Crystal, Symmetry, Method, Result
germanium dihydride, Pnma, r²SCAN+rVV10, E_f 0.11 eV atom⁻¹
PbGaBr3, R3c, "r²SCAN, averaged at 300 K", ⟨mh*⟩ 1.011 m₀
chlorine nitrate, P21, vdW-DF3-opt2, density ρ 2.00 g/cm^3
KAcS2, R-3m, r²SCAN+rVV10, cell volume per atom 30.7 Å³ per atom